Computed values

Within HSE06@PBE, Ge$_2$As$_2$Te$_5$ (space group P$\bar{3}$m1, No. 164) (remark: doubtful: the k-points may have missed a band edge, or a crossing of bands) is found to have a calculated band gap of 0.5 eV. Within optB88-vdW, ordered TaS$_{0.75}$Se$_{1.25}$ (space group Pm, No. 6) ((001) biaxial strain, ε = +1%) (remark: doubtful) is found to have a density of states within about 0.4 eV of the Fermi level of 0.629 states/eV per atom.